{"formula": "HgAg2SiTe4", "sg": "I-42m", "xc": "DFT (LDA)", "remark": "doubtful", "elastic constant C44 [GPa]": 22.99, "Poisson's ratio (Hill average)": 0.371, "longitudinal speed of sound in a polycrystal [km/s]": 3.348, "transverse speed of sound in a polycrystal [km/s]": 1.516, "elastic Debye temperature [K]": 164.1}
{"formula": "InBNP", "sg": "R3m", "xc": "PET-OMat-S (machine-learned potential)", "elastic constant C44 [GPa]": 44.04, "Poisson's ratio (Hill average)": 0.270, "longitudinal speed of sound in a polycrystal [km/s]": 6.475, "transverse speed of sound in a polycrystal [km/s]": 3.635, "elastic Debye temperature [K]": 498.3}